DFT results

| compound | symmetry | system | theory | result |
|---|---|---|---|---|
| TmRuSi | Pnma | - | DFT (r2SCAN) | largest phonon frequency in the Brillouin zone 365 cm^-1; centroid of the phonon DOS 188 cm^-1; Debye temperature from the mean phonon frequency 360 K; widest gap in the phonon density of states 67 cm^-1; zero-point energy (ZPE) 34.9 meV per atom; constant-volume specific heat (Cv, 298 K) 0.231 J/g·K |
| hexagonal YGaO<sub>3</sub> | P6<sub>3</sub>cm | evaluated at temperature T = 600 K | DFT (r2SCAN) | κ<sub>L</sub> ∥ a (within one 100 nm grain) 3.3 W/(m K); κ<sub>L</sub> along b in a single 100 nm grain 3.3 W/(m K); κ<sub>L</sub> along c in a single 100 nm grain 5.0 W/(m K) |
| Cs<sub>2</sub>TeOF<sub>4</sub> | Cmcm | - | hybrid DFT (HSE06) | high-frequency relative permittivity 2.39; index of refraction 1.55; n<sub>max</sub> − n<sub>min</sub> 0.044; sub-bandgap reflectance 0.046; electronic polarizability α<sub>e</sub> 13.2 Å³ per formula unit |
| Mo<sub>3</sub>Se<sub>4</sub>S<sub>2</sub> | P3m1 | - | r²SCAN+rVV10 | closest Mo–S contact distance 2.42 Å; closest Mo–Se contact distance 2.52 Å |